[r²SCAN] AlIn3Cu4Se8 (P1, triclinic): largest longitudinal component of the piezoelectric stress tensor in any direction = 0.13 C/m2, max. longitudinal piezo coefficient d = 1.8 pC/N, largest shear component of the piezoelectric strain tensor = 3.9 pC/N, magnitude of d_h = 0.0 pC/N, largest longitudinal open-circuit electric field per unit uniaxial stress = 15.9 mV m/N, largest squared thickness coupling factor = 0.1 %
[r²SCAN with spin–orbit coupling] Zn4(P2S6)3 (C2/m), electrons: Seebeck coefficient at 600 K and a carrier concentration of 1e+18 cm⁻³ = -671 uV/K, Seebeck coefficient at 600 K and a carrier concentration of 1e+19 cm⁻³ = -472 uV/K, Seebeck coefficient at 600 K and a carrier concentration of 1e+20 cm⁻³ = -273 uV/K, Seebeck coefficient at 600 K and a carrier concentration of 1e+21 cm⁻³ = -59 uV/K
[r²SCAN and r²SCAN+rVV10] Ag2SiTe2Se (Cmc21): n_a = 3.127, n_b = 2.983, n (E ∥ c) = 3.234
[r²SCAN] ordered Hf0.75Zr0.25O2 (P1, triclinic): mean on-site interatomic force constant (IFC) for Hf = 359 N/m, mean on-site interatomic force constant (IFC) for Zr = 348 N/m, mean on-site interatomic force constant (IFC) for O = 225 N/m
[r²SCAN+U and HSE06] Ca3MgMnO6 (R-3c): optical permittivity ε_opt = 3.98, ε_0 − ε_∞ = 9.74, index of refraction = 1.99, birefringence magnitude = 0.037, reflectance in the transparent region below the gap = 0.110, high-frequency polarizability α_∞ = 15.1 Å³ per formula unit
[HSE06 with spin–orbit coupling] In4HgP4S (R3m, rhombohedral), electrons in the conduction band: Seebeck coefficient at 900 K and a carrier concentration of 1e+18 cm⁻³ = -344 uV/K, Seebeck coefficient at 900 K and a carrier concentration of 1e+19 cm⁻³ = -165 uV/K
[r²SCAN] Cr4InMnS8 (F-43m, cubic): 1D u_rms(Mn) at 0 K = 0.047 Å, 1D u_rms(In) at 0 K = 0.039 Å, 1D u_rms(Cr) at 0 K = 0.043 Å, 1D u_rms(S) at 0 K = 0.049 Å
[r²SCAN] Ba3MgGeN4 (Pnna): 1D u_rms(Ba) at 298 K = 0.100 Å, 1D u_rms(Mg) at 298 K = 0.083 Å, 1D u_rms(Ge) at 298 K = 0.075 Å, 1D u_rms(N) at 298 K = 0.100 Å